GGA-PBEsol predicts that the Ta-V-Co compound Ta3VCo2 [Fmm2] has an electronic density of states near the Fermi level (within about 0.4 eV) of 1.006 states/eV per atom and a maximum phonon frequency at Γ (simulation cell) of 345.4 cm⁻¹. r²SCAN predicts that In3NSb2 [P3m1] has an electronic density of states near the Fermi level (within about 0.4 eV) of 0.155 states/eV per atom. GGA-PBEsol gives CaNi4O8 [R-3m] (+1.5% biaxial strain in the (0001) plane) an electronic density of states near the Fermi level (within about 0.4 eV) of 0.582 states/eV per atom, a spin polarization near E_F of 28.87 %, a maximum atom-resolved spin moment of 1.313 μ_B, a strain energy E_s of 4.534 meV/atom and an average in-plane normal stress (+ tensile, − compressive) of 4.275 GPa. HSE gives the Pt-Pd-Mn compound PtPd3Mn4 [I4/mmm] (uniaxial strain ∥ [100]: -3.6%, transverse dimensions constant) an electronic density of states near the Fermi level (within about 0.4 eV) of 0.253 states/eV per atom, a maximum atom-resolved spin moment of 4.434 μ_B, a strain energy E_s of 13.16 meV/atom and a uniaxial normal stress (compression negative) of -7.972 GPa.